| crystal | space group | experiment | method | shear modulus G [GPa] | Young's modulus [GPa] | Poisson coefficient | calculated density [g/cc] | bulk modulus [GPa] | Ranganathan–Ostoja-Starzewski anisotropy index |
|---|---|---|---|---|---|---|---|---|---|
| LaCa2SbO6 | R-3 | - | r²SCAN | 62.7 | 162 | 0.29 | 5.01 | 126 | 0.41 |
| ZrTiAs2 (zirconium titanium arsenide) | P63mc | - | r²SCAN | 75.4 | 188 | 0.25 | 6.35 | 125 | 0.67 |
| Ga4As3N | P-43m | - | r²SCAN | 52.5 | 131 | 0.25 | 5.54 | 88.0 | 0.36 |
| ZrTi2N3 (zirconium titanium nitride) | Immm | - | r²SCAN | 173 | 429 | 0.24 | 6.08 | 274 | 0.14 |
| Ta5Cu4Si4 (tantalum copper silicide) | I4/m | - | r²SCAN | 115 | 292 | 0.27 | 11.5 | 209 | 0.22 |
| Hf3NbFe4 intermetallic | P4/mmm | - | r²SCAN | 74.2 | 193 | 0.30 | 11.6 | 163 | 0.48 |
| Na5Li3Ti2S8 (sodium lithium titanium sulfide) | C2/c | - | r²SCAN | 17.4 | 44.2 | 0.27 | 2.17 | 31.6 | 0.30 |
| lithium metaplumbate | C2/c | - | r²SCAN | 42.3 | 109 | 0.28 | 6.88 | 82.6 | 2.8 |
| Zr2Pt2Au | P4/mbm | - | r²SCAN | 54.9 | 149 | 0.36 | 13.6 | 171 | 0.23 |
| CaMn2I6 | P-31m | - | r²SCAN+U+rVV10 | 9.0 | 22.9 | 0.27 | 4.65 | 15.6 | 2.0 |
| FeCu3Al4 intermetallic | P4/mmm | - | r²SCAN | 72.9 | 185 | 0.27 | 5.84 | 136 | 2.1 |
| MgMn2B6 | Immm | - | r²SCAN | 119 | 293 | 0.23 | 4.15 | 176 | 1.5 |
| V7Zn intermetallic | R-3m | - | r²SCAN | 54.3 | 144 | 0.32 | 6.55 | 134 | 0.18 |
| LuAuIn intermetallic | P-62m | - | r²SCAN | 45.6 | 119 | 0.30 | 12.4 | 97.2 | 1.7 |
| Ag2CuSiTe4 | I-4 | - | r²SCAN+rVV10 | 11.1 | 31.3 | 0.40 | 6.01 | 54.1 | 1.6 |
| NdMn2Ge2 (neodymium manganese germanide) | I4/mmm | - | r²SCAN | 55.6 | 136 | 0.23 | 6.98 | 82.6 | 0.02 |
| Ba2AgSb (barium silver antimonide) | Fm-3m | - | r²SCAN+rVV10 | 19.7 | 49.3 | 0.25 | 5.95 | 33.0 | 0.01 |
| BaAgIn3 | Cmcm | - | r²SCAN | 21.4 | 55.6 | 0.30 | 6.94 | 46.0 | 0.62 |
| La2NiRhSi4 | Amm2 | - | r²SCAN | 58.6 | 150 | 0.28 | 6.16 | 111 | 0.31 |
| Y2CS | R-3m | - | r²SCAN | 80.5 | 194 | 0.21 | 4.83 | 110 | 0.10 |
| ScNi3Al9 intermetallic | R32 | - | r²SCAN | 87.8 | 211 | 0.20 | 3.84 | 117 | 0.02 |
| NiPdGe2 | Pmc21 | - | r²SCAN | 60.7 | 159 | 0.31 | 8.76 | 142 | 1.3 |
| Se3S2 | Cc | - | r²SCAN+rVV10 | 3.0 | 7.8 | 0.32 | 3.08 | 5.2 | 4.3 |
| ScMgNiIr intermetallic | F-43m | - | r²SCAN | 58.0 | 152 | 0.31 | 8.72 | 133 | 0.82 |
| Sc5SiS4 | I4/m | - | r²SCAN | 63.4 | 156 | 0.23 | 3.46 | 97.8 | 0.60 |
| Ti8GeSb2 | C2/m | - | r²SCAN | 57.2 | 148 | 0.29 | 6.05 | 117 | 0.74 |
| gamma-sodium tetrahydroborate | - | NaBH4 (Fm-3m): bulk modulus = 15 GPa; NaBH4 (phase not stated): density = 1.07 g/cm³ (298 K, cubic crystals) | r²SCAN | 13.0 | 32.5 | 0.25 | 1.18 | 21.7 | 0.05 |
| ScTa4S8 (scandium tantalum sulfide) | P63/mmc | - | r²SCAN | 58.4 | 143 | 0.22 | 6.83 | 82.6 | 0.50 |
| NiLaB3O7 | Cmme | - | r²SCAN+U | 123 | 308 | 0.25 | 5.19 | 206 | 0.13 |
| CrThO10I2 | P212121 | - | r²SCAN | 19.1 | 49.4 | 0.29 | 5.51 | 31.3 | 2.0 |
| La3ScS6 | Pnnm | - | r²SCAN | 37.8 | 97.1 | 0.29 | 4.58 | 75.3 | 0.15 |
| BaNaP3O9 | P212121 | - | r²SCAN | 24.2 | 60.2 | 0.24 | 3.35 | 38.0 | 0.40 |